HSE06 ΔSCF on r²SCAN geometries predicts that an In atom (neighbours O at 2.13, 2.17, 2.17, 2.21 and 2.35 Å; nearest metal Zn at 3.06 Å; 2.86 Å from the defect) at interstitial H (charge +1; as a hydroxyl; nearest metals In at 2.6 Å, In at 2.6 Å, In at 2.7 Å, Ga at 2.8 Å and Ga at 2.8 Å) in reduced-density amorphous InGaZnO4 (ρ = 5.53 g cm⁻³) (remark: not checked against measurements; a learned potential made the glass; includes a lasting rearrangement of the glass; without the cell's charged background, about 0.2 eV higher per unit of positive charge) has a core-electron binding energy shift ΔCEBE of In 3d from the In mean in the defect-free film of 0.73 eV.